According to PET-OMat-S (machine-learned potential), Ca4PtAu (P4/mmm) has an elastic constant C44 of 9.89 GPa, a Poisson's ratio (Hill average) of 0.325, a longitudinal speed of sound in a polycrystal of 3.441 km/s, a transverse speed of sound in a polycrystal of 1.751 km/s and an elastic Debye temperature of 187.9 K.